Task: estimate the PBEsol result for a coherent epitaxial Au layer on clean TiC(100) (remark: the same calculation in r2SCAN+rVV10 missed its lab check on wetting).
Answer: wetting energy per atom for monolayer 1 (relative to unstrained bulk metal, negative if wetting is favorable) 0.47 eV, formation energy per atom of monolayer 2 relative to the unstrained bulk metal -0.48 eV, formation energy per atom of monolayer 3 relative to the unstrained bulk metal 0.11 eV, surface energy change Δγ at 1 ML, with the film metal referenced to its bulk 0.80 J m-2 and first-layer binding energy per atom with respect to isolated gas-phase atoms (positive if bound) 3.27 eV

Task: estimate the r²SCAN on r²SCAN+rVV10 geometries result for a surface O atom (bonded to H and 2 Al, and to Ti of the adsorbate; 0.1 Å above the adsorbate-free surface's top heavy atom; one of 2 alike) beside the adsorbed product of the step O-H* + Ti(OiPr)4 → O-Ti(OiPr)3* + iPrOH on hydroxylated (0001) surface of α-Al2O3 with a bridging OH density of 15.3 nm⁻² (θ = 0.73 nm⁻²) (remark: the product may have lower forms).
Answer: Bader charge on O in the ground state -1.45 e and O Bader charge (core-hole state, incl. hole charge) -0.90 e

Task: estimate the r²SCAN+rVV10 result for an inhibitor layer of benzotriazole (bound by benzotriazole → C6H5N3*) on bare Ru(0001) (1.57 nm² cell, 0.6 molecules per nm²).
Answer: mean surface-adsorbate C-Ru bond length 2.37 Å, mean surface-adsorbate N-Ru bond length 2.08 Å, mean qB of the largest adsorbed fragment of each molecule -1.51 e and dipole moment change per cell with respect to the uninhibited surface (positive end outward = positive) 0.58 e Å

Task: estimate the rev-vdW-DF2 result for BOC(CH3)(CHC(CH3)(O)) on Ir(211) (remark: this method missed its lab check).
Answer: formation energy referenced to gas-phase BH3, H2O, CH4 and H2 0.79 eV

Task: estimate the LAK on r²SCAN geometries result for an O atom (bonded to 1 In and 2 Ga at 1.90 to 2.08 Å) in amorphous InGaZnO4 (cooled at 270 K/ps) (defect-free, quenched sample 4) (remark: such values missed their lab check; a learned potential made the glass).
Answer: ¹⁷O quadrupolar coupling constant C_Q 4.66 MHz

Q: What does rev-vdW-DF2 give for H2* + Cl* → HCl* + H* on an Al/Sc-terminated Al3Sc(111) slab?
A: The H–H distance at the transition state (breaking bond) is 1.11 Å, the H-Cl bond length in the transition state (forming bond) is 1.50 Å, the magnitude of the imaginary frequency at the transition state in the rigid-slab approximation is 343 cm^-1, the net Bader charge of the adsorbate at the transition state is -0.86 e and the ZPE correction to the forward barrier is -0.10 eV.

Task: estimate the r²SCAN+rVV10 result for the reaction MoCl5 → MoCl4* + Cl* at a full inhibitor layer of benzotriazole (bound by benzotriazole → C6H5N3*; 2.0 per nm²) on clean tungsten (110) surface (surface cell area 1.48 nm²) (remark: an unconfirmed saddle; the inhibitors move aside, over an unknown barrier).
Answer: transition-state Bader charge of the reacting Mo atom 1.01 e and transition-state Bader charge of the reacting Cl atom -0.60 e

Q: What does RPBE give for a substitutional Ru dopant in face-centered cubic cobalt (remark: this method missed its lab check)?
A: The relaxation volume is 3.7 Å^3, the strain derivative of the formation energy under tensile biaxial strain in the (111) plane is -64 meV/% and the slope of defect formation energy vs. axial tensile strain, uniaxial stress in the [100] direction is -12 meV/%.

Q: What does r²SCAN+rVV10 give for perovskite-structured SrTiO3 (fully strained epitaxial (110) film on SrRuO3, monoclinic Cc phase) (remark: not checked against measurements; its symmetry isn't settled)?
A: The average length of the bonds to strontium is 2.745 Å, the minimum bond length around Sr is 2.643 Å, the ECoN(Sr) is 11.6, the max. Sr displacement from ideal site is 0.06 Å, the average length of the bonds to titanium is 1.950 Å and the minimum bond length around Ti is 1.901 Å.

Task: estimate the TASK result for complex of one oxygen vacancy and 2 hydrogen atoms near the a-SiO2/a-InGaZnO4 interface (d_int = 2.2 Å (in a-InGaZnO4, from interface #1)) (remark: one site in one model; the glass itself may hold the carrier; the passivant doesn't stay bonded at the defect; includes a wider rearrangement of the stack; an unsure charge correction; the same calculation in HSE06 missed its lab check).
Answer: (+4/+2) charge transition level above the VBM of amorphous InGaZnO4 2.21 eV

Q: What does PBE0-D3(BJ)//ωB97X-D3(BJ) give for the gas-phase protolysis Pt(MeCp)(CH3)3 + HI → Pt(CH3)3I + MeCpH (MeCpH: 1-methylcyclopentadiene) (remark: the same calculation in ωB97M-V missed its lab check on activation energies)?
A: The activation enthalpy ΔH‡ at 298 K for the singlet pathway from isolated reactants is 40.0 kJ/mol.

Q: What does HSE06 on r²SCAN+rVV10 geometries give for tetragonal (P42/nmc) Hf0.5Zr0.5O2 with Gd on 6.25% of the cation sites and compensating vacancies on 1.56% of the O sites (clamped to the polar phase's (001) plane at -2% biaxial strain, in its own lowest orientation, one quasi-random Hf15Zr15Gd2O63 cell) (remark: not checked against measurements; 4f levels left out)?
A: The calculated E_gap (counting any defect levels) is 5.68 eV.